Relaxed structures from a DFT study of Si on C's site next to Ti on Si's site in SiC (P63mc); 4H polytype, on the C site with 4 Si at 1.89 Å and the Si site with 4 C at 1.88 to 1.89 Å

They can include metastable forms, forms that only their symmetry keeps from distorting, and reference structures, such as a clean host or a free molecule. Many lattices were held, and may come from another functional. Learned potentials proposed many of the starting structures, and made any amorphous part.

A supercell with the defect (79 C, 80 Si and 1 Ti atoms), relaxed in r2SCAN:
160
Lattice="-6.1558 10.6622 0 7.6948 -2.6655 -10.0772 -12.3116 -5.3311 0" pbc="T T T"
Si -3.049 -5.297 -10.074
Si -7.694 -2.665 -10.076
Si -1.536 -2.643 -10.076
Si 6.135 0.027 -10.075
Si -7.649 2.673 -10.074
Si 3.093 5.299 -10.076
Si -10.773 2.668 -8.457
C -6.194 -5.272 -8.189
C -3.034 -5.263 -8.187
C -7.694 -2.664 -8.19
C -4.62 -2.661 -8.192
C 1.507 -2.661 -8.187
C 4.536 -2.665 -8.193
C -1.534 -2.634 -8.186
C -9.2 -0.058 -8.189
C -6.149 -0.001 -8.19
C -3.077 -0.006 -8.185
C 0.003 0.009 -8.188
C 3.072 0.001 -8.187
C -1.543 2.636 -8.187
C -7.613 2.671 -8.186
C -4.586 2.663 -8.19
C 1.54 2.664 -8.186
C -6.153 5.335 -8.189
C -3.086 5.326 -8.193
C -0.039 5.262 -8.193
Si -0.015 -3.55 -7.561
Si -6.174 -3.529 -7.557
Si -3.062 -3.515 -7.561
Si -7.68 -0.913 -7.557
Si -4.617 -0.891 -7.564
Si -1.53 -0.873 -7.553
Si 1.531 -0.885 -7.557
Si 4.612 -0.888 -7.56
Si -6.11 1.778 -7.557
Si -3.072 1.764 -7.558
Si 0.005 1.775 -7.556
Si 3.08 1.779 -7.563
Si -7.687 4.448 -7.553
Si -4.618 4.439 -7.561
Si -1.561 4.405 -7.565
Si 1.539 4.441 -7.559
Si -3.124 7.107 -7.565
Si -4.614 -6.032 -7.521
Si -9.07 1.69 -7.519
Si -0.166 7.013 -7.524
C -7.687 -6.225 -5.667
C -9.232 -3.552 -5.667
C -6.16 -3.548 -5.66
C -3.083 -3.546 -5.669
C -10.773 -0.877 -5.667
C -7.693 -0.892 -5.661
C -4.623 -0.892 -5.671
C 1.535 -0.885 -5.651
C -6.146 1.777 -5.661
C -3.078 1.774 -5.664
C 0.002 1.777 -5.65
C -7.697 4.443 -5.658
C -4.62 4.441 -5.664
C -1.547 4.44 -5.673
C -6.162 7.108 -5.666
C -3.086 7.105 -5.673
C -1.535 -0.881 -5.648
C -12.341 1.76 -5.64
C -9.204 1.765 -5.637
C -10.772 4.475 -5.639
Si -9.22 -5.333 -5.056
Si -10.766 -2.65 -5.055
Si -1.548 -2.67 -5.052
Si -3.091 -0.004 -5.054
Si -10.773 2.665 -5.078
Si -1.543 2.673 -5.054
Si -4.615 7.99 -5.055
Si -6.157 -5.322 -5.029
Si -7.694 -2.664 -5.035
Si -4.621 -2.664 -5.04
Si -9.227 -0.004 -5.029
Si -6.157 0 -5.04
Si 0.002 0.004 -5.016
Si -7.681 2.667 -5.027
Si -4.613 2.665 -5.037
Si -9.23 5.34 -5.03
Si -6.157 5.33 -5.04
Si -3.081 5.33 -5.045
Si -0.008 5.323 -5.032
Si -1.55 7.994 -5.031
C -9.201 -5.339 -3.177
C -4.621 -2.668 -3.151
C -10.763 -2.633 -3.176
C -6.166 -0.002 -3.153
C -3.112 -0.011 -3.176
C -10.774 2.663 -3.172
C -1.545 2.693 -3.177
C -3.075 5.332 -3.159
C -7.719 7.974 -3.175
C -4.596 7.978 -3.177
C -7.695 -2.666 -3.145
C -12.314 -0.004 -3.146
C -9.233 0.005 -3.146
C 0.001 0.001 -3.06
C -13.853 2.666 -3.146
C -7.689 2.67 -3.144
C -4.617 2.666 -3.148
C -12.306 5.331 -3.146
C -9.233 5.326 -3.147
C -6.153 5.331 -3.15
Si -10.664 -4.38 -2.562
Si -1.644 0.946 -2.564
Si -6.157 8.765 -2.563
Si -7.674 -4.442 -2.511
Si -12.31 -1.775 -2.52
Si -9.222 -1.759 -2.51
Si -6.157 -1.776 -2.516
Si -3.085 -1.782 -2.523
Si -13.851 0.888 -2.518
Si -10.774 0.891 -2.524
Si -7.697 0.894 -2.517
Si -4.639 0.889 -2.517
Si -9.238 3.547 -2.525
Si -15.385 3.553 -2.52
Si -12.306 3.551 -2.524
Si -6.154 3.556 -2.513
Si -3.085 3.566 -2.517
Si -10.767 6.216 -2.517
Si -7.701 6.2 -2.514
Si -4.608 6.207 -2.518
C -10.581 -4.333 -0.698
Ti 0.001 -0.002 -0.734
C -1.725 0.991 -0.7
C -6.158 8.672 -0.698
C -12.31 -1.782 -0.626
C -6.154 -1.774 -0.623
C -9.213 -1.739 -0.62
C -13.85 0.889 -0.625
C -10.777 0.889 -0.628
C -7.701 0.901 -0.626
C -4.658 0.886 -0.626
C -9.241 3.54 -0.629
C -15.389 3.557 -0.626
C -12.306 3.552 -0.626
C -6.157 3.556 -0.621
C -3.09 3.577 -0.626
C -13.807 6.219 -0.622
C -10.757 6.217 -0.625
C -7.711 6.184 -0.624
C -4.601 6.198 -0.627
C -9.234 8.884 -0.629
Si -7.69 -2.662 0
Si -12.313 0.001 -0.003
Si -6.179 0.003 0.001
Si -3.123 0.003 -0.002
Si -13.846 2.666 -0.002
Si -10.774 2.659 0
Si -7.695 2.67 -0.002
Si -4.622 2.666 -0.001
Si -12.287 5.329 0
Si -9.237 5.308 0
Si -6.154 5.329 0
Si -10.775 7.993 -0.003
Si -7.713 7.956 -0.002
